DFT results

compound  space group  case  theory  remark  result
Bi1 Fe1 O4  I41/a  at p = 6 GPa  SevenNet-l3i5 (machine-learned potential)  doubtful: this method may have relaxed the cell to another structure than the given one  volume per atom 11.5 Å^3/atom
stannite-type Cu2CdSiTe4  -  -1.5% (100) biaxial strain  PBEsol  -  E_strain 2.666 meV per atom; direction-averaged in-plane stress σip (positive for tension) -1.017 GPa
Bi1 Cu3 In2  Amm2  -  PBEsol  -  E_form 0.15 eV atom⁻¹
In1 S3 Sc3 Se3  R3  -  PBEsol  -  volume per atom 22.4 Å^3/atom
Fe3Ni2  I4/mmm  -  PBEsol  -  E_form 0.03 eV atom⁻¹
Mo4 Ni1 Ti5  P4/mmm  -  MACE-MPA-0 (machine-learned potential)  -  bulk modulus B 130 GPa
Ag2 Pd1 Se1  Cmcm  -  r2SCAN  -  average DOS within approximately ±0.2 eV of the Fermi level 0.123 states/eV per atom
P1 Pt8 Sc2  P4/mmm  -  SevenNet-l3i5 (machine-learned potential)  -  volume per atom 16.0 Å^3/atom
V7Ir  I4/mmm  -  PBEsol  -  average DOS within approximately ±0.2 eV of the Fermi level 0.864 states/eV per atom; shear modulus (VRH average) 81.34 GPa; Hill-averaged Young's modulus 218.1 GPa; stiffness matrix element C11 328.7 GPa; stiffness matrix element C12 197.8 GPa; stiffness matrix element C13 158.8 GPa
Al4 Ni1 Pt2 Rh1  Imm2  -2.4% [010] uniaxial strain  PBEsol  -  volume per atom 13.4 Å^3/atom
Hf4Fe4Cu2Rh2AlIn3  Fmm2  -  vdW-DF2  -  net spin moment 0.00 μB/atom
As2 In4 N1 P1  P3m1  at p = 2 GPa  r2SCAN  -  lattice parameter a 4.048 angstrom; lattice parameter c 13.37 angstrom; D_calc 5.726 g/cc; nearest-neighbor distance averaged over all atoms 2.419 angstrom; shortest P–X distance (X in the first shell) 2.504 angstrom; longest P bond length in the first coordination shell 2.529 angstrom
HgZn4Se2Te3  R3m  -  HSE06  -  calculated direct gap Eg,dir 0.642 eV
Sc3Ag3ReSe8  R-3m  -  HSE06  doubtful: it includes the strain energy of another functional's geometry  E_form -1.02 eV atom⁻¹
Ba2FeNbO6  P4/mmm  started as Cm  PBEsol  -  volume per atom 13.0 Å^3/atom
low quartz (silicon dioxide)  -  -  r2SCAN  -  energy relative to the P6222 phase -8.22 meV per atom
Nb5 Zr4  P-3m1  in the Ta4Nb5 lattice  SG4  -  average DOS within approximately ±0.2 eV of the Fermi level 1.711 states/eV per atom
pyrite-type GeN2  Pa-3  +0.5% (001) biaxial strain  r2SCAN  -  volume per atom 8.6 Å^3/atom
palladium monotelluride (PdTe)  Fm-3m  +1.5% (001) biaxial strain  optB88-vdW  -  average DOS within approximately ±0.2 eV of the Fermi level 0.676 states/eV per atom; average vF 8.909 10⁵ m/s; E_strain 6.377 meV per atom; direction-averaged in-plane stress σip (positive for tension) 2.817 GPa
As2 In3 Sb1  Immm  +1% (001) biaxial strain  HISS  -  average DOS within approximately ±0.2 eV of the Fermi level 0.448 states/eV per atom; E_strain 1.702 meV per atom; direction-averaged in-plane stress σip (positive for tension) 1.032 GPa
Ag5 Cl4 F1  I4/mmm  +1.2% (001) biaxial strain  PBEsol  -  calculated bandgap energy 0.25 eV
Nb3 S7 Te1 W1  Pm  -2.4% (001) biaxial strain  vdW-DF-C09  -  average DOS within approximately ±0.4 eV of the Fermi level 0.639 states/eV per atom
Ir1 Mn3 Rh1 Se8  Cm  at p = 2 GPa  HSE06  not the ground state  average DOS within approximately ±0.4 eV of the Fermi level 0.210 states/eV per atom; degree of spin polarisation around EF 94.05 %; maximum spin magnetic moment on a single atom 4.297 μ_B
Se2 Te1 Zn3  P3m1  -  HSE06  -  calculated bandgap energy 1.46 eV
cesium monouranate (Cs2UO4)  Cmmm  +2% [100] uniaxial strain  r2SCAN  -  calculated direct gap Eg,dir 2.285 eV
Mn1 Ni2  P21/m  +3% [100] uniaxial strain  HSE12s  doubtful: the cells may be in different spin or electronic states, so their differences needn't come from the stated change  net spin moment 0.50 μB/atom
Br1 Cl3 O4 Pb4 Sr2  P1  -3% (001) biaxial strain  r²SCAN+rVV10  -  longest Cl bond length in the first coordination shell 2.891 angstrom; relative change in the (001) interplanar spacing 2.113 %
MgB2GeO6  R-3  +1.5% shear strain between [1-100] and [0001]  r2SCAN  -  calculated direct gap Eg,dir 5.458 eV
Ga4AlN2As3  R3m  -  r2SCAN  -  lattice parameter a 3.671 angstrom; lattice parameter c 45.54 angstrom; D_calc 5.235 g/cc; nearest-neighbor distance averaged over all atoms 2.170 angstrom; shortest As–X distance (X in the first shell) 2.340 angstrom; longest As bond length in the first coordination shell 2.444 angstrom
Ga2 Ni12 Ta1 W1  I4/mmm  -  r2SCAN  -  average DOS within approximately ±0.4 eV of the Fermi level 0.533 states/eV per atom
Hg1 Mg1 Se5 Zn3  Imm2  -  rSCAN  -  hole effective mass (harmonic mean over directions) 0.339 m0
Mg2 Pt3 Si1  R-3m  -  HSE06  -  average DOS within approximately ±0.2 eV of the Fermi level 0.144 states/eV per atom